Computed values

We ran r²SCAN on rhombohedral Mg2Pt3Si (R-3m, rhombohedral) and found that its density is 11.44 g/cm³, its mean distance to the nearest neighbour is 2.568 Å, its lattice constant a is 5.433 Å, its lattice constant c is 11.27 Å and its mean distance from the Pt site to its 12 nearest neighbours is 2.805 Å.
When TaMoS2Se2 (R3m) is calculated with HSE06+D3(BJ), the density of states within about 0.2 eV of the Fermi level is 0.275 states/eV per atom.
We ran r2SCAN+D3(BJ) on XeF2 (I4/mmm) (+0.75% uniaxial strain along [001]) and found that its calculated smallest direct gap is 3.222 eV.
We ran GGA-PBEsol on tetragonal Al4AsInP4 (I-4, tetragonal) and found that its bulk modulus is 80 GPa.